- zinc-blende BP (F-43m), As on B's site, charge +1, 1 unpaired electron, no free-carrier scattering, 1e20 defects/cm³: PBEsol (partly with r²SCAN force constants) + T-matrix and Boltzmann transport (remark: the same calculation in r2SCAN missed its lab check on dopants that give free carriers; leaves out scattering by the defect's spin or reorientation; from a small supercell, whose images affect the defect strongly) phononic thermal conductivity kph at 200 K 232 W/m-K, phononic thermal conductivity kph at 400 K 119 W/m-K, phononic thermal conductivity kph at 600 K 86.1 W/m-K
- non-crystalline SiC hydrogenated to 42 at.% H (cell formula Si₄₀C₄₄H₆₀), reaction Si-CH3 + H2O → Si-OH + CH4 of one molecule with one Si-CH3 bond, lowest among the bonds of this kind examined: r²SCAN on r²SCAN+rVV10 geometries (remark: the same calculation in r2SCAN+rVV10 missed its lab check on reaction energies; the glass is a bond-switching model) net reaction energy (zero at infinitely separated molecule and glass, byproduct evolved as free gas, exothermic negative) -1.47 eV